Computed values

With r²SCAN, we obtain for NaInI4 in I-4 a lowest zone-centre optic mode frequency (negative when imaginary) of 20.49 cm-1, an average electronic part of the relative permittivity of 3.103, a polarization-averaged long-wavelength refractive index of 1.762 and a n_e − n_o of 0.010. With r²SCAN, we obtain for MgNi₂Ga in P4/mmm a lowest zone-centre optic mode frequency (negative when imaginary) of 154.8 cm-1. Calculations on TaV₃P₂ in I4mm with PET-OMat-S (machine-learned potential) yield a lowest zone-centre optic mode frequency (negative when imaginary) of 118.1 cm-1. With HSE06, we obtain for Li₂MgCl₂Br₂ in Cmmm a lowest zone-centre optic mode frequency (negative when imaginary) of 66.12 cm-1. With PBEsol, we obtain for La₄N₃ in Pm3̄m a lowest zone-centre optic mode frequency (negative when imaginary) of 96.85 cm-1, an electron-phonon coupling strength λ of 0.597 and an electron mean free path at 300 K of 4.240 nm. Calculations on Al₃BN₂P₂ in Cm with r²SCAN yield a lowest zone-centre optic mode frequency (negative when imaginary) of 162.2 cm-1. With rVV10, we obtain for ordered InSe₂.₅S₀.₅ in P1 (+1% uniaxial deformation along [001]) a lowest zone-centre optic mode frequency (negative when imaginary) of 34.57 cm-1. Calculations on SrAg2Zn2 in I4/mmm with r²SCAN yield a lowest zone-centre optic mode frequency (negative when imaginary) of 49.40 cm-1.